RPBE//rev-vdW-DF2 predicts that the reaction WBr* → W* + Br* on Si-terminated tetragonal WSi2(112) precovered with 14.5 Si per nm² (1.24 nm² cell) (remark: the surface itself rearranges; the layer rearranges into a lower form than its reference; the barrier may be too high, as the path starts above the reactants' lowest state; the search may have missed a lower arrangement of the layer) has an activation barrier from the adsorbed reactant of 0.74 eV.